First-principles data

compound & case & theory & remark & Cu IAO charge (ground state) [e] \\
\hline
a-SiO2 on a-InGaZnO4 (model 2) & added Cu atom (bonded to 3 O at 1.83 to 1.88 Å; 4.5 Å into the amorphous InGaZnO4 from the interface) at Cu on Ga's site with added H (charge 0; spin moment 1 μB; 3.6 Å into the amorphous InGaZnO4 from the interface) in a stack & HSE06 & one small model of the interface; a lower structure may be missing & 1.29 \\